Calculated properties

COH* dissociation into OH* and C* on Ru(0001) by harmonic transition-state theory on r2SCAN+rVV10//rev-vdW-DF2 (remark: the same calculation in rev-vdW-DF2 missed its lab check on barriers) → 200 °C forward rate constant, log10(k/s⁻¹) 0.6, 300 °C forward rate constant, log10(k/s⁻¹) 2.7, 400 °C forward rate constant, log10(k/s⁻¹) 4.1, log₁₀(k_−1/s⁻¹), reverse step, per site with θ = 1 for each reacting adsorbate, T = 300 °C -0.8
the reaction N2H4* + Br* → NH2NH* + HBr* on N-terminated ε-TaN(10-11) by harmonic transition-state theory on r2SCAN+rVV10//rev-vdW-DF2 (remark: the same calculation in rev-vdW-DF2 missed its lab check on barriers) → 200 °C forward rate constant per site at unit coverages, log10(k/s⁻¹) -6.4, 300 °C forward rate constant per site at unit coverages, log10(k/s⁻¹) -2.9, 400 °C forward rate constant per site at unit coverages, log10(k/s⁻¹) -0.5, log₁₀(k_−1/s⁻¹), reverse step, per site with θ = 1 for each reacting adsorbate, T = 300 °C 7.7
elementary step CHCHCHCHCH* → CHCHCCHCH* + H* on the Ni-terminated (100) surface of δ-Ni2Si (axes b < a < c) by harmonic transition-state theory on optB88-vdW//rev-vdW-DF2 (remark: the same calculation in rev-vdW-DF2 missed its lab check on barriers) → 200 °C forward rate constant, log10(k/s⁻¹) 4.0, 300 °C forward rate constant, log10(k/s⁻¹) 5.6, 400 °C forward rate constant, log10(k/s⁻¹) 6.8, log₁₀(k_−1/s⁻¹), reverse step, per site with θ = 1 for each reacting adsorbate, T = 300 °C 5.3
cyclo[CCH(O)CHCHCH](ads) → CCHCHCHCHO(ads) on Rh(211) by harmonic transition-state theory on optB88-vdW//rev-vdW-DF2 (remark: the same calculation in rev-vdW-DF2 missed its lab check on barriers) → 200 °C forward rate constant, log10(k/s⁻¹) 5.6, 300 °C forward rate constant, log10(k/s⁻¹) 7.1, 400 °C forward rate constant, log10(k/s⁻¹) 8.1, log10 of the reverse rate constant in s⁻¹ at 300 °C -1.9
surface reaction CCCHCHCCHO_ads → CCCHCHCCO_ads + H_ads on single-crystal Mo(111) by harmonic transition-state theory on RPBE//rev-vdW-DF2 → 200 °C forward rate constant, log10(k/s⁻¹) 10.2, 300 °C forward rate constant, log10(k/s⁻¹) 10.7, 400 °C forward rate constant, log10(k/s⁻¹) 11.1, log₁₀(k_−1/s⁻¹), reverse step, per site with θ = 1 for each reacting adsorbate, T = 300 °C 4.6
reaction Mo(CH3C(CH2)(CH3)N)((CH3)3CN)(N(CH3)2)2* → Mo((CH3)3CN)(N(CH3)2)2* + CH3C(CH2)(CH3)N* on Si-terminated hexagonal MoSi2(10-11) by harmonic transition-state theory on RPBE//rev-vdW-DF2 (remark: the saddle has no imaginary mode on a rigid slab; the barrier may be too low, as DFT didn't follow the whole path) → 200 °C forward rate constant, log10(k/s⁻¹) 12.9, 300 °C forward rate constant, log10(k/s⁻¹) 13.1, 400 °C forward rate constant, log10(k/s⁻¹) 13.1, log₁₀(k_−1/s⁻¹), reverse step, per site with θ = 1 for each reacting adsorbate, T = 300 °C 1.5
splitting of chemisorbed WO2I2 into adsorbed WO2I and an iodine adatom on Si-terminated WSi2(112) with the tetragonal structure by harmonic transition-state theory on r2SCAN+rVV10//rev-vdW-DF2 (remark: the same calculation in rev-vdW-DF2 missed its lab check on barriers; the surface itself rearranges; the saddle is mainly another motion than the bond's breaking) → 200 °C forward rate constant, log10(k/s⁻¹) 12.6, 300 °C forward rate constant, log10(k/s⁻¹) 12.6, 400 °C forward rate constant, log10(k/s⁻¹) 12.5
elementary step SiH3Cl* → SiH3* + Cl* at the Co/Si-terminated (100) surface of CoSi by harmonic transition-state theory on rev-vdW-DF2 (remark: this method missed its lab check on barriers; it probably has a faster way to split) → 200 °C forward rate constant, log10(k/s⁻¹) 8.7, 300 °C forward rate constant, log10(k/s⁻¹) 9.4, 400 °C forward rate constant, log10(k/s⁻¹) 9.9, log₁₀(k_−1/s⁻¹), reverse step, per site with θ = 1 for each reacting adsorbate, T = 300 °C 8.7, log10 of the probability of reaction per surface impingement from the gas at 300 °C 0.0
surface reaction CH3F_ads → CH3_ads + F_ads on single-crystal Cu(111) by harmonic transition-state theory on optB88-vdW//rev-vdW-DF2 (remark: the same calculation in rev-vdW-DF2 missed its lab check on barriers) → 200 °C forward rate constant, log10(k/s⁻¹) 0.5, 300 °C forward rate constant, log10(k/s⁻¹) 2.7, 400 °C forward rate constant, log10(k/s⁻¹) 4.3, log₁₀(k_−1/s⁻¹), reverse step, per site with θ = 1 for each reacting adsorbate, T = 300 °C 1.6, log10 of the probability of reaction per surface impingement from the gas at 300 °C -9.5
Ta(CO)_ads → Ta_ads + CO_ads step on the Si-terminated TaSi2(10-12) surface by harmonic transition-state theory on optB88-vdW//rev-vdW-DF2 (remark: the same calculation in rev-vdW-DF2 missed its lab check on barriers; the surface itself rearranges) → 200 °C forward rate constant, log10(k/s⁻¹) 0.0, 300 °C forward rate constant, log10(k/s⁻¹) 2.4, 400 °C forward rate constant, log10(k/s⁻¹) 4.1
AlHI* → AlH* + I* on the Al-terminated θ-CuAl2(001) surface by harmonic transition-state theory on optB88-vdW//rev-vdW-DF2 (remark: the same calculation in rev-vdW-DF2 missed its lab check on barriers) → 200 °C forward rate constant, log10(k/s⁻¹) 10.8, 300 °C forward rate constant, log10(k/s⁻¹) 11.0, 400 °C forward rate constant, log10(k/s⁻¹) 11.2, log₁₀(k_−1/s⁻¹), reverse step, per site with θ = 1 for each reacting adsorbate, T = 300 °C 10.6
dissociation step Mo(NH2)(OH)(ad) → Mo(NH2)(ad) + OH(ad) on β-Mo2N(001) with mixed Mo/N termination by harmonic transition-state theory on RPBE//rev-vdW-DF2 (remark: the program warned about an electronic state) → 200 °C forward rate constant, log10(k/s⁻¹) -3.7, 300 °C forward rate constant, log10(k/s⁻¹) -0.8, 400 °C forward rate constant, log10(k/s⁻¹) 1.3, log₁₀(k_−1/s⁻¹), reverse step, per site with θ = 1 for each reacting adsorbate, T = 300 °C 9.5